First-principles data

ScCd3AlO6 (R3m) (at 4 GPa) was studied in r2SCAN, where its lowest zone-centre optic mode frequency (negative when imaginary) equals 10.94 cm-1. Bi₂Sr₂S₅ (C2/m, monoclinic) was studied in AM05, where its electron band mass equals 0.34 m0.